We ran DFT-r2SCAN on HfAl₄C₄ (#186) and found that its density is 5.28 g cm⁻³, its formation energy ΔEcp relative to the most competing phases is 21 meV atom⁻¹ and its energy of cohesion is 6.09 eV atom⁻¹. We ran r2SCAN+rVV10 on half-Heusler HfIrBi (F-43m) and found that its density is 14.74 g cm⁻³, its formation energy ΔEcp relative to the most competing phases is 7 meV atom⁻¹, its energy of cohesion is 6.30 eV atom⁻¹ and its electronic DOS g(EF) is 0.00 per eV per atom. We ran DFT-r2SCAN on AlTi₂Nb₂N₅ (#139) and found that its density is 6.38 g cm⁻³, its formation energy ΔEcp relative to the most competing phases is 185 meV atom⁻¹, its energy of cohesion is 6.43 eV atom⁻¹ and its electronic DOS g(EF) is 0.29 per eV per atom. When BaCa(O₂)₂ (#2) is calculated with DFT-r2SCAN, the density is 4.43 g cm⁻³, the formation energy ΔEcp relative to the most competing phases is 72 meV atom⁻¹ and the energy of cohesion is 4.63 eV atom⁻¹.